{"compound": "Mg₃TiNi₄(110)", "space_group": "#123", "system": "film 8.4 angstroms in thickness", "method": "HISS", "density of states within about 0.2 eV of the Fermi level [states/eV per atom]": 0.421}
{"compound": "Mn2RuSn", "space_group": "F-43m", "system": "(110) surface, 6.4 Å film", "method": "r²SCAN", "net magnetic moment [μB/atom]": 1.91}
{"compound": "MnFeCo₂Ni₄", "space_group": "#115", "system": "Pd incorporated on the Ni sublattice (next to 4 Co, 2 Fe, 2 Mn and 4 Ni), 1-in-16 replacement", "method": "SevenNet-0 (machine-learned potential)", "substitution energy [eV]": 0.36}
{"compound": "Co₂NiPd", "space_group": "#25", "method": "PBEsol", "volume [Å³/atom]": 11.6}
{"compound": "La₃RhAg₂In₃", "space_group": "#157", "system": "neutral La-site vacancy, 27-atom supercell", "method": "HSE06", "density of states within about 0.4 eV of the Fermi level [states/eV per atom]": 0.683}
{"compound": "Ruddlesden-Popper Sr2TiO4", "space_group": "I4/mmm", "system": "Ce substituting for Sr, 1 in 10", "method": "r²SCAN", "substitution energy [eV]": -0.61}
{"compound": "hexagonal triuranium octoxide(101̄0)", "system": "film 11.7 angstroms in thickness", "method": "r²SCAN", "remark": "doubtful: it includes the strain energy of another functional's geometry", "surface energy [J/m2]": 0.82}
{"compound": "SrPtAs", "system": "thin film exposing the (112̄0) face, around 11 Å in thickness, indices relative to the ordered structure's axes, outermost Sr exchanged for Ba", "method": "HISS+SOC", "theoretical band gap [eV]": 0.00}
{"compound": "Ca₄YSe₅", "space_group": "#139", "method": "r2SCAN+D3(BJ)", "remark": "doubtful: it includes the strain energy of another functional's geometry", "formation energy [eV/atom]": -2.30}
{"compound": "BeAl₂SiN₄", "space_group": "#121", "system": "Pb incorporated on the Al sublattice, 1-in-16 replacement", "method": "MACE-MPA-0 (machine-learned potential)", "substitution energy [eV]": 6.37}
{"compound": "InGa₂AlAs₄", "space_group": "#25", "system": "neutral Ga-site vacancy (site 3 of 3), 32-atom supercell, referenced to the pure elements", "method": "LDA", "remark": "doubtful: it includes the strain energy of another functional's geometry", "formation energy [eV]": 3.51}
{"compound": "MnNi₂Cu(100)", "space_group": "#139", "system": "film 7.2 angstroms in thickness", "method": "HSEsol", "theoretical band gap [eV]": 0.00}
{"compound": "MgMnZn₆", "space_group": "#38", "method": "PET-OMat-S (machine-learned potential)", "remark": "doubtful: it relaxed to a cell whose proportions differ from the given one's by over 8%", "formation energy [eV/atom]": 0.00}
{"compound": "InAl₃As₃P", "space_group": "#6", "method": "r²SCAN", "bulk modulus [GPa]": 75}
{"compound": "Co₂AgCu(100)", "space_group": "#139", "system": "film 5.3 angstroms in thickness", "method": "HISS", "remark": "doubtful: the cells may be in different spin or electronic states, so their differences needn't come from the stated change", "net magnetic moment [μB/atom]": 0.99}
{"compound": "HfAgZn₁₄", "space_group": "#38", "system": "neutral Zn-site vacancy (next to 12 Zn), 32-atom supercell, referenced to the pure elements", "method": "r²SCAN", "formation energy [eV]": 0.54}
{"compound": "AuAg4Al", "space_group": "Cmmm", "system": "(010) surface, 12.5 Å film", "method": "MS0", "remark": "doubtful: the k-mesh, or the interpolation on it, may be too coarse", "work function [eV]": 4.32}
{"compound": "ZrTaRu", "system": "thin film exposing the (110) face, thickness ≈ 11 Å, Rh substituted for the outermost Ru", "method": "HSE12s", "density of states within about 0.2 eV of the Fermi level [states/eV per atom]": 0.574}
{"compound": "MoRu₂Al", "system": "thin film exposing the (110) face, slab thickness of about 8 Å", "method": "MVS", "density of states within about 0.2 eV of the Fermi level [states/eV per atom]": 0.731}
{"compound": "BaYPt₂(110)", "space_group": "#123", "system": "film 5.0 angstroms in thickness", "method": "MS-PBEl", "remark": "doubtful: it includes the strain energy of another functional's geometry", "surface energy [J/m2]": 0.64}
{"compound": "Cu2CdSiSe2Te2", "space_group": "Fmm2", "method": "PBEsol", "formation energy [eV/atom]": -0.23}
{"compound": "Mg₂CdZnO₄(100)", "space_group": "#121", "system": "film 7.1 angstroms in thickness", "method": "vdW-DF2", "remark": "doubtful: it includes the strain energy of another functional's geometry", "surface energy [J/m2]": 2.26}
{"compound": "MgRh₂Ni", "space_group": "#119", "method": "vdW-DF", "density of states within about 0.2 eV of the Fermi level [states/eV per atom]": 1.133, "mean Fermi velocity [10⁵ m/s]": 1.972}
{"compound": "ScBiFe₂O₆", "space_group": "#38", "method": "r2SCAN+rVV10", "remark": "not the ground state", "largest spin moment on one atom [μB]": 3.829}
{"compound": "In₂Ga₄P₃As₃", "space_group": "#1", "system": "neutral As-on-In antisite defect (next to 2 As and 2 P), 24-atom supercell", "method": "r²SCAN", "theoretical gap between filled and empty levels [eV]": 0.035}
{"compound": "tetragonal silver gallium sulfide", "system": "Pd incorporated on the Ag sublattice, dopant: Pd, 12.5%", "method": "HSE06", "lattice constant a [Å]": 5.779, "lattice constant c [Å]": 10.34, "mean distance from the doped site to its 4 nearest neighbours [Å]": 2.475, "change in volume per atom [%]": -0.899}
{"compound": "KMnF3", "system": "(100) film, about 9 Å thick, with H for the outermost F", "method": "HSE12", "ionization energy [eV]": 5.44}
{"compound": "Zr₂S₃Se", "space_group": "#12", "method": "rVV10", "remark": "without LO-TO splitting", "highest zone-center phonon frequency [cm-1]": 311}
{"compound": "YB4", "space_group": "P4/mbm", "system": "(101) surface, 6.9 Å film", "method": "PBEsol", "surface energy [J/m2]": 2.51}
{"compound": "Hf₂S₃Se", "space_group": "#6", "system": "ultrathin sheet, 1-layer", "method": "HSE06+D3", "remark": "doubtful", "mean electron effective mass [m_e]": 0.40}
{"compound": "Ga₃As₂Sb(101̄0)", "space_group": "#157", "system": "film 6.2 angstroms in thickness", "method": "TASK", "theoretical smallest direct gap [eV]": 1.850}
{"compound": "La₂RuIrP₂O₂", "space_group": "#115", "system": "neutral Ru-on-Ir antisite defect, 32-atom supercell, referenced to the pure elements", "method": "r2SCAN+rVV10", "formation energy [eV]": -0.19}